{"formula": "CaBe2As2", "sg": "P-3m1", "case": "(11-20) surface plane, 11.4 Å film", "xc": "HSE06", "ionization energy [eV]": 4.26}
{"formula": "InGaSb2", "sg": "P3m1", "case": "(11-20) surface, 4.5 Å film", "xc": "PBE", "ionization energy [eV]": 5.04}